Simulation summary

With AM05, we obtain for YAlO3 (R-3c) a hole effective mass (harmonic mean over directions) of 0.934 m_e. Calculations on Cd1 S6 Zn5 (P3m1) (P = 0.5 GPa) with PBEsol+U yield a hole effective mass (harmonic mean over directions) of 0.594 m_e.